1. O interstitial near the SiO2/4H-SiC(11-20) interface, 1.0 Å into the amorphous SiO2 from interface 2, bonded to 2 Si at charge +2, bonded to 2 Si at charge -2: HSE06 (remark: one site in one model; a metastable level; its rebonding leaves an atom further out short of a bond; this method missed its lab check) thermodynamic transition level ε(-1/-2) relative to the 4H-SiC valence band maximum 1.82 eV, E_C − ε(-1/-2) of 4H-SiC 1.32 eV, ε(-1/-2) − E_VBM, a-SiO2 3.95 eV, trap level (-1/-2) below E_C of a-SiO2 3.53 eV